Computed values

Ag5Al25Se2S38 (space group C2)
functional: HSE06
calculated band-gap energy (incl. SOC): 2.14 eV
density: 3.30 g cm⁻³
energy relative to competing phases: 40 meV/atom

In12Ga11Si2P23 (space group P3m1)
functional: HSE06
calculated band-gap energy (incl. SOC): 0.49 eV
density: 4.37 g cm⁻³
energy relative to competing phases: 67 meV/atom

PbCd7Cl12F6 (space group P312)
functional: HSE06+D3
calculated band-gap energy (incl. SOC): 3.17 eV
density: 4.59 g cm⁻³
energy relative to competing phases: 33 meV/atom

Ga15Sn8IrO40 (space group Pm)
functional: r2SCANh
calculated band-gap energy (incl. SOC): 1.32 eV
density: 6.20 g cm⁻³
energy relative to competing phases: 102 meV/atom

NaTl5Sr9O12 (space group P31m)
functional: HSE06
calculated band-gap energy (incl. SOC): 2.42 eV

Ga7Ti8IrO28 (space group P1)
functional: HSE06
calculated band-gap energy (incl. SOC): 3.07 eV
density: 4.47 g cm⁻³
energy relative to competing phases: 121 meV/atom

Y13Ir3O24 (space group R-3)
functional: HSE06
calculated band-gap energy (incl. SOC): 3.65 eV
density: 6.34 g cm⁻³
energy relative to competing phases: 20 meV/atom

Pr7AuV4O16(AsO4)4 (space group I-42m)
functional: HSE06
remark: 4f levels left out
calculated band-gap energy (incl. SOC): 2.74 eV

Li18CaMg2Hf6Zr6N24 (space group P-3m1)
functional: HSE06
calculated band-gap energy (incl. SOC): 2.09 eV

K40Cu7GaO16Se8 (space group Imm2)
functional: HSE06
calculated band-gap energy (incl. SOC): 1.94 eV
density: 2.48 g cm⁻³
energy relative to competing phases: 18 meV/atom

AgTh2Nb3O12 (space group C2/c)
functional: HSE06
calculated band-gap energy (incl. SOC): 4.25 eV

Ba12Lu22AgInO48 (space group P1)
functional: HSE06
calculated band-gap energy (incl. SOC): 1.57 eV

AgAl31Sn16Te16 (space group P2)
functional: HSEsol
calculated band-gap energy (incl. SOC): 0.63 eV
density: 4.30 g cm⁻³
energy relative to competing phases: 88 meV/atom

In7Ga8Al16IrO48 (space group P2)
functional: HSE06
calculated band-gap energy (incl. SOC): 2.32 eV
density: 4.96 g cm⁻³
energy relative to competing phases: 111 meV/atom